Calculated properties

RPBE//rev-vdW-DF2 run on reaction IrCp(CO)2* + O* → Ir(cyclo[CCHCHCHCH])(CO)2* + OH* on Ir(211) precovered with 7.7 O per nm², A = 1.82 nm² (remark: an adsorbed state may be short-lived) finished: ΔE‡ from the separately adsorbed reactants = 0.96 eV
RPBE//rev-vdW-DF2 run on reaction Ru(C2H5)Cp(CO)2* + O* → Ru(C2H5)Cp(CO)* + CO2* on Ru(10-11) (remark: the saddle is only one stage's, and another may be higher; the barrier may be far too high, as the path may not begin at the reactant's lowest pose; DFT didn't follow the whole path) finished: ΔE‡ from the separately adsorbed reactants = 1.66 eV
r2SCAN+rVV10//rev-vdW-DF2 run on CCHCHCHCCHCHC + O → CCHCHCCCHCHC + OH reaction with all species adsorbed on Pt(111) (remark: the same calculation in rev-vdW-DF2 missed its lab check) finished: ΔE‡ from the separately adsorbed reactants = 1.31 eV
rev-vdW-DF2 run on reaction hfac* + HI* → Hhfac* + I* on Cu(111), Hhfac: hexafluoroacetylacetone (enol), hfac: hexafluoroacetylacetonate (remark: this method missed its lab check; the path may rise further; only an estimate, as no saddle converged) finished: ΔE‡ from the separately adsorbed reactants = 0.15 eV
rev-vdW-DF2 run on the reaction Ni(CH2CHCH2)* + H* → Ni* + CH3CHCH2* on Al-terminated Ni2Al3(10-11) (remark: this method missed its lab check; the surface itself rearranges; the saddle is only one stage's, and another may be higher; DFT didn't follow the whole path) finished: ΔE‡ from the separately adsorbed reactants = 1.30 eV
r2SCAN+rVV10//rev-vdW-DF2 run on the reaction MoO2Br2* + Si* → MoO2Br* + SiBr* on Mo/Si-terminated tetragonal MoSi2(110) (remark: the same calculation in rev-vdW-DF2 missed its lab check) finished: ΔE‡ from the separately adsorbed reactants = 1.01 eV
RPBE//rev-vdW-DF2 run on reaction Rh(EtCp)(chd)* + H* → Rh(chd)* + EtCpH* on Rh(100), EtCpH: 1-ethylcyclopentadiene, chd: 1,3-cyclohexadiene (remark: the path may rise further; only an estimate, as no saddle converged) finished: ΔE‡ from the separately adsorbed reactants = 0.25 eV
rev-vdW-DF2 run on AlI2* + NiCl2* -> AlClI2* + NiCl* on Al-terminated NiAl (100) (remark: this method missed its lab check; an adsorbate has partly split) finished: ΔE‡ from the separately adsorbed reactants = 0.41 eV
optB88-vdW//rev-vdW-DF2 run on reaction MoCp(CO)2(NO)* + O* → Mo(cyclo[CCHCHCHCH])(CO)2(NO)* + OH* on Mo(110) precovered with 11.4 O per nm², A = 1.75 nm² (remark: the same calculation in rev-vdW-DF2 missed its lab check on clean surfaces' barriers; the layer rearranges into a higher form than its reference, and a lower one may exist; the layer rearranges into a lower form than its reference; the layer has a lower arrangement that the search missed) finished: ΔE‡ from the separately adsorbed reactants = 2.17 eV
rev-vdW-DF2 run on step Al(C2H5)3* + CuI* → Al(C2H5)3I* + Cu* on θ-CuAl2(101) terminated by Al/Cu (remark: this method missed its lab check; only an estimate, as no saddle converged) finished: ΔE‡ from the separately adsorbed reactants = 1.18 eV
RPBE//rev-vdW-DF2 run on Mo(NH2)Br3* + H* → Mo(NH2)Br2* + HBr* on the Mo/N-terminated β-Mo2N(001) surface (remark: the path's real top is probably higher; only an estimate, as no saddle converged) finished: ΔE‡ from the separately adsorbed reactants = 2.34 eV
optB88-vdW//rev-vdW-DF2 run on the reaction MoI2* + H* → MoI* + HI* on Si-terminated Mo5Si3(110) (remark: the same calculation in rev-vdW-DF2 missed its lab check; the path's real top is probably higher; only an estimate, as no saddle converged) finished: ΔE‡ from the separately adsorbed reactants = 2.71 eV
rev-vdW-DF2 run on W(CH3)6* + H* → W(CH3)5* + CH4* on Si-terminated tetragonal WSi2(112) at a precoverage of 7.2 H/nm², A = 1.24 nm² (remark: this method missed its lab check on clean surfaces' barriers; the layer rearranges into a higher form than its reference, and a lower one may exist) finished: ΔE‡ from the separately adsorbed reactants = 0.46 eV
r2SCAN+rVV10//rev-vdW-DF2 run on reaction Ti(CH3)2Cp2* + H* → Ti(CH3)2(Cp)* + CpH* on Si-terminated TiSi(210) (axes b < c < a) (remark: the same calculation in rev-vdW-DF2 missed its lab check; the path may rise further; only an estimate, as no saddle converged) finished: ΔE‡ from the separately adsorbed reactants = 1.46 eV
RPBE//rev-vdW-DF2 run on the reaction Ti(NH2)Cp2* + H* → Ti(NH2)(Cp)* + CpH* on N/Ti-terminated TiN(100) (remark: the saddle is only one stage's, and another may be higher; the barrier may be far too high, as the path may not begin at the reactant's lowest pose; DFT didn't follow the whole path) finished: ΔE‡ from the separately adsorbed reactants = 1.13 eV
optB88-vdW//rev-vdW-DF2 run on surface reaction TiF4(ads) + SiH3(ads) → TiF3(ads) + SiH3F(ads) on Si/Ti-terminated Ti5Si3(0001) (remark: the same calculation in rev-vdW-DF2 missed its lab check; the program warned about an electronic state; only an estimate, as no saddle converged) finished: ΔE‡ from the separately adsorbed reactants = 0.90 eV
rev-vdW-DF2 run on CH3NC(CH3)NCH + O → CH3NC(CH3)NC + OH reaction with all species adsorbed on Co(0001) (remark: this method missed its lab check) finished: ΔE‡ from the separately adsorbed reactants = 1.30 eV
optB88-vdW//rev-vdW-DF2 run on the reaction W(CH3)Br4* + H* → WBr4* + CH4* on W(110) (remark: the same calculation in rev-vdW-DF2 missed its lab check; the barrier may be far too high, as the path may not begin at the reactant's lowest pose; the path's real top is probably higher; only an estimate, as no saddle converged) finished: ΔE‡ from the separately adsorbed reactants = 0.77 eV
RPBE//rev-vdW-DF2 run on reaction Al(N(CH3)2)3* + CuCl* → Al(N(CH3)2)3Cl* + Cu* on Al/Cu-terminated η2-CuAl(001) (axes b < c < a) finished: ΔE‡ from the separately adsorbed reactants = 1.22 eV
RPBE//rev-vdW-DF2 run on NH3* + F* → NH2* + HF* on Al-terminated D0₂₃-ZrAl3(110) (remark: a lower minimum lies just before the saddle) finished: ΔE‡ from the separately adsorbed reactants = 1.54 eV
RPBE//rev-vdW-DF2 run on reaction Ni(Cp)* + H* → Ni* + CpH* on Ni/Si-terminated NiSi(010) (axes b < a < c) (remark: the surface itself rearranges; the saddle is only one stage's, and another may be higher; DFT didn't follow the whole path) finished: ΔE‡ from the separately adsorbed reactants = 0.86 eV
r2SCAN+rVV10//rev-vdW-DF2 run on the reaction CH3NC(CH3)O* + O* → CH3C(O)NCH2* + OH* on Ni(111) (remark: the same calculation in rev-vdW-DF2 missed its lab check; the program warned about an electronic state) finished: ΔE‡ from the separately adsorbed reactants = 1.27 eV
r2SCAN+rVV10//rev-vdW-DF2 run on reaction Ni(iPr-amd)2* + H* → Ni(iPr-amd)* + HiPr-amd* on Si-terminated NiSi2(111), HiPr-amd: N,N'-diisopropylacetamidine, iPr-amd: N,N'-diisopropylacetamidinate (remark: the same calculation in rev-vdW-DF2 missed its lab check; the path may rise further; only an estimate, as no saddle converged) finished: ΔE‡ from the separately adsorbed reactants = 1.61 eV
optB88-vdW//rev-vdW-DF2 run on reaction Hf(NH2)CpCl3* + H* → Hf(NH2)CpCl2* + HCl* on Hf/N-terminated HfN(100) (remark: the same calculation in rev-vdW-DF2 missed its lab check; a reactant or product has no intact minimum) finished: ΔE‡ from the separately adsorbed reactants = 3.60 eV